Computed values

## ruthenium aluminide (RuAl) (Pm-3m), free-standing (111) nanofilm (thickness 1.12 nm), 13 atomic planes, Al termination on each side, ordered F adsorption on the top surface at 6.5 atoms nm⁻², [1-21] transport at 300 K
PBEsol on rescaled r2SCAN geometries results
remark: not checked against measurements
ballistic conductance per unit width at E − E_F = -0.2 eV: 12.3 G₀/nm
ballistic conductance per unit width at E − E_F = -0.1 eV: 11.7 G₀/nm
ballistic conductance per unit width at E − E_F = +0.1 eV: 10.2 G₀/nm
ballistic conductance per unit width at E − E_F = +0.2 eV: 8.58 G₀/nm